Ag2BInSe4 in I-4, No. 82
functional: HSE06
least vertical distance from the electrons' band to the next, near its edge, in HSE06, up to 5 eV: 1.55 eV

CdGeTe4Tl2 in I-42m, No. 121
functional: HSE06
least vertical distance from the electrons' band to the next, near its edge, in HSE06, up to 5 eV: 0.67 eV

HgGa4As4S in R3m
functional: HSE06
least vertical distance from the electrons' band to the next, near its edge, in HSE06, up to 5 eV: 0.59 eV

Cs2PSe5 in P-1
functional: HSE06
least vertical distance from the electrons' band to the next, near its edge, in HSE06, up to 5 eV: 0.42 eV
mean mass of the heavier carrier in HSE06: 2.48 mₑ

MoN2Zn in P63/mmc, No. 194, carriers: electrons
functional: HSE06
least vertical distance from the electrons' band to the next, near its edge, in HSE06, up to 5 eV: 1.04 eV

chalcopyrite silver aluminum selenide
functional: HSE06
least vertical distance from the electrons' band to the next, near its edge, in HSE06, up to 5 eV: 0.95 eV

CuAl3Sb2Se2 in P-4m2
functional: HSE06
least vertical distance from the electrons' band to the next, near its edge, in HSE06, up to 5 eV: 0.51 eV

ThZnAsN in P4/nmm
functional: HSE06
least vertical distance from the electrons' band to the next, near its edge, in HSE06, up to 5 eV: 0.36 eV

Bi3O7Sb in Cmcm, No. 63, carriers: both
functional: HSE06
least vertical distance from the electrons' band to the next, near its edge, in HSE06, up to 5 eV: 0.40 eV
hole mass in HSE06, in the lightest direction: 1.28 mₑ
hole mass in HSE06, in the heaviest direction: 5.44 mₑ
assured density-of-states mass of the holes in HSE06: 3.56 mₑ
complexity factor of the holes in HSE06: 2.1
assured complexity factor of the holes in HSE06: 2.1

GaGeI in Cmcm
functional: HSE06
least vertical distance from the electrons' band to the next, near its edge, in HSE06, up to 5 eV: 0.00 eV

I5In3Sn in P212121, No. 19
functional: HSE06
least vertical distance from the electrons' band to the next, near its edge, in HSE06, up to 5 eV: 0.03 eV